Tl$_{2}$B$_{12}$H$_{12}$ (thallium dodecahydro-closo-dodecaborate) (Fm-3, No. 202)
functional: DFT (r2SCAN)
volume: 12 Å³ per atom

PdSiZr (Pnma, No. 62)
functional: DFT (r2SCAN)
percent change of axes for 1 percent of volume (a): 0.36
percent change of axes for 1 percent of volume (b): 0.33
percent change of axes for 1 percent of volume (c): 0.30

AsIn$_{3}$Se$_{2}$Te (Cm, No. 8)
functional: r2SCAN and r2SCAN+rVV10
highest polar longitudinal frequency: 247 cm-1

ordered Sr$_{0.8}$Ca$_{0.2}$Te (I4/mmm, No. 139)
functional: r2SCAN+rVV10
volume: 36 Å³ per atom

Sm3(BO3)S3 (P-1)
functional: DFT (r2SCAN)
volume: 17 Å³ per atom

AlLu$_{3}$O$_{6}$ (Cmc2$_{1}$, No. 36), temperature: 600 K
functional: DFT (r2SCAN)
lattice thermal conductivity (a): 2.7 W/(m K)
lattice thermal conductivity (b): 2.3 W/(m K)
lattice thermal conductivity (c): 3.4 W/(m K)

LaO$_{12}$Sc$_{4}$Y$_{3}$ (Pm, No. 6)
functional: DFT (r2SCAN)
electronic permittivity: 4.42
ionic permittivity: 22.9
refractive index: 2.10
birefringence: 0.053
reflectance below the gap: 0.126
electronic polarisability: 31.9 Å³ per formula unit

Cu2(PO4)(OH) (P21/c)
functional: DFT (r2SCAN)
highest phonon frequency: 3622 cm-1
highest longitudinal phonon frequency at gamma: 3622 cm-1
mean phonon frequency: 578 cm-1
Debye temperature of the mean phonon frequency: 1109 K
widest phonon gap: 2489 cm-1
zero point energy: 107.5 meV/atom

BiCu$_{2}$F$_{8}$Na (I422, No. 97)
functional: DFT (r2SCAN)
mean on site force constant (Na): 44 N/m
mean on site force constant (Bi): 208 N/m
mean on site force constant (Cu): 255 N/m
mean on site force constant (F): 104 N/m

Ca$_{2}$Sb (I4/mmm, No. 139)
functional: r2SCAN+rVV10
remark: may be too low, without LO-TO splitting
highest phonon frequency: 250 cm-1

Ba3ZnON2 (P4/mmm)
functional: DFT (r2SCAN)
electronic permittivity: 5.84
ionic permittivity: 49.2
refractive index: 2.42
birefringence: 0.503
reflectance below the gap: 0.172
electronic polarisability: 22.8 Å³ per formula unit

BaGeN$_{4}$Y$_{2}$ (Cmcm, No. 63)
functional: DFT (r2SCAN)
rms displacement at 298 K (Ge, a): 0.063 Å
rms displacement at 298 K (Ge, b): 0.058 Å
rms displacement at 298 K (Ge, c): 0.052 Å
rms displacement at 298 K (N, a): 0.073 Å
rms displacement at 298 K (N, b): 0.076 Å
rms displacement at 298 K (N, c): 0.081 Å

AlCdCuS$_{3}$ (Cm, No. 8), CB electrons
functional: r2SCAN + spin-orbit coupling
highest power factor over relaxation time (300 K): 1.8 ×10¹⁰ W/(m K² s)
highest power factor over relaxation time (600 K): 5.0 ×10¹⁰ W/(m K² s)
highest power factor over relaxation time (900 K): 8.9 ×10¹⁰ W/(m K² s)

Gd3SbO3 (C2/m)
functional: r2SCAN and PBEsol
highest polar longitudinal frequency: 542 cm-1

Ca4GeSi (R-3m), electrons
functional: HSE06 + spin-orbit coupling
Seebeck coefficient at 900 K (doping 1e+18 per cm³): -492 μV/K
Seebeck coefficient at 900 K (doping 1e+19 per cm³): -421 μV/K
Seebeck coefficient at 900 K (doping 1e+20 per cm³): -235 μV/K
Seebeck coefficient at 900 K (doping 1e+21 per cm³): -89 μV/K

Ba$_{2}$O$_{8}$P$_{2}$Sr (R-3m, No. 166), hole transport
functional: r2SCAN + spin-orbit coupling
highest power factor over relaxation time (300 K): 13 ×10¹⁰ W/(m K² s)
highest power factor over relaxation time (600 K): 22 ×10¹⁰ W/(m K² s)
highest power factor over relaxation time (900 K): 22 ×10¹⁰ W/(m K² s)